{"formula": "clean MgO(100) surface", "case": "top Mg atom (originally bonded to 5 O) carrying 2 Cl and 2 NMe3 (the surface has 2 H on its O atoms), surface area of 1.41 nm² per cell", "xc": "r2SCAN+rVV10", "remark": "a state may be metastable", "Bader charge of the Mg atom [e]": 1.73, "sum of the Bader charges of the ligands [e]": -1.83, "Mg atom outward displacement [Å]": 2.40, "shortest surface bond of the Mg atom [Å]": 2.00, "number of remaining Mg–surface bonds": 1}